First-principles data

1. Ta2MoW2CrN6 in C2/m: r2SCAN Mo–neighbour distance averaged over the 6 closest atoms 2.191 Å, W–neighbour distance averaged over the 6 closest atoms 2.196 Å
2. WMo3Se8 in Cm: rev-vdW-DF2 Mo–neighbour distance averaged over the 6 closest atoms 2.541 Å